{"compound": "VIr3", "space_group": "Pm-3m", "system": "(111) surface, 4.4 Å film", "method": "rev-vdW-DF2", "electronic DOS in a window of about ±0.2 eV centered on the Fermi energy [states/eV per atom]": 1.274}
{"compound": "PtNiSi2", "system": "(010) film, about 12 Å thick (on the ordered crystal's own axes), with Ir for the outermost Pt", "method": "LDA", "electronic DOS in a window of about ±0.2 eV centered on the Fermi energy [states/eV per atom]": 0.358}
{"compound": "TaWN2", "space_group": "Imm2", "system": "(100) surface, 4.4 Å film", "method": "PBE", "electronic DOS in a window of about ±0.2 eV centered on the Fermi energy [states/eV per atom]": 0.891}
{"compound": "hexagonal close-packed Mg (0001)", "system": "t_film = 5.2 Å", "method": "PBE+D3(BJ)", "remark": "doubtful", "electronic DOS in a window of about ±0.2 eV centered on the Fermi energy [states/eV per atom]": 0.575}
{"compound": "AgInSn", "space_group": "No. 156", "method": "r2SCAN+D3(BJ)", "electronic DOS in a window of about ±0.2 eV centered on the Fermi energy [states/eV per atom]": 0.360, "mean Fermi velocity ⟨vF⟩ [10⁵ m/s]": 10.68}
{"compound": "RuAl2 (10-10)", "space_group": "No. 164", "system": "t_film = 4.9 Å", "method": "r²SCAN", "electronic DOS in a window of about ±0.2 eV centered on the Fermi energy [states/eV per atom]": 0.563}
{"compound": "TiMn2Sn", "space_group": "No. 40", "method": "PBEsol", "electronic DOS in a window of about ±0.2 eV centered on the Fermi energy [states/eV per atom]": 0.870, "spin polarization near the Fermi level [%]": -2.17, "largest atomic spin magnetic moment [Bohr magnetons]": 1.691}
{"compound": "TaMo (010)", "space_group": "No. 65", "system": "t_film = 7.0 Å", "method": "PBEsol", "electronic DOS in a window of about ±0.2 eV centered on the Fermi energy [states/eV per atom]": 1.024}
{"compound": "WTiO4 (100)", "space_group": "No. 31", "system": "t_film = 4.3 Å", "method": "PBEsol", "electronic DOS in a window of about ±0.2 eV centered on the Fermi energy [states/eV per atom]": 0.393}
{"compound": "rutile WO2", "space_group": "P42/mnm", "system": "(100) surface, 12.3 Å film", "method": "PBE", "electronic DOS in a window of about ±0.2 eV centered on the Fermi energy [states/eV per atom]": 0.324}
{"compound": "Th3Si2", "space_group": "No. 127", "method": "PBEsol", "electronic DOS in a window of about ±0.2 eV centered on the Fermi energy [states/eV per atom]": 0.810}
{"compound": "half-Heusler MgPtSb", "space_group": "F-43m", "system": "(110) surface, 11.2 Å film", "method": "LDA", "electronic DOS in a window of about ±0.2 eV centered on the Fermi energy [states/eV per atom]": 0.400}